Crystal & Theory & Result \\
\hline
Si0.5625Ge0.4375/Si0.9375Sn0.0625 heterostructure, strained to Si0.9375Sn0.0625 (110) & HSE06 + SOC & conduction band discontinuity ΔE_c (positive if higher in Si0.9375Sn0.0625) -0.182 eV; valence band discontinuity ΔE_v (positive if higher in Si0.5625Ge0.4375) 0.200 eV; computed band gap E_g of Si0.5625Ge0.4375 0.946 eV; computed band gap E_g of Si0.9375Sn0.0625 0.964 eV \\
β-AlGaO3/β-Al0.25Ga1.75O3 heterostructure, strained to β-AlGaO3 (−201) & a dielectric-dependent hybrid + SOC & conduction band discontinuity ΔE_c (positive if higher in β-Al0.25Ga1.75O3) -0.676 eV; computed band gap E_g of β-AlGaO3 6.33 eV; computed band gap E_g of β-Al0.25Ga1.75O3 5.46 eV \\
β-AlIn0.5Ga0.5O3/β-Al1.25Ga0.75O3 heterostructure, strained to β-Al0.5Ga1.5O3 (001) & a dielectric-dependent hybrid + SOC & conduction band discontinuity ΔE_c (positive if higher in β-Al1.25Ga0.75O3) 1.01 eV; computed band gap E_g of β-AlIn0.5Ga0.5O3 5.14 eV; computed band gap E_g of β-Al1.25Ga0.75O3 6.49 eV \\
CdS/Hg0.5Zn0.5S0.3125Se0.6875 on InP(110) & HSE06 + SOC & conduction band discontinuity ΔE_c (positive if higher in Hg0.5Zn0.5S0.3125Se0.6875) -0.463 eV; valence band discontinuity ΔE_v (positive if higher in CdS) -0.689 eV; computed band gap E_g of CdS 2.09 eV; computed band gap E_g of Hg0.5Zn0.5S0.3125Se0.6875 0.935 eV \\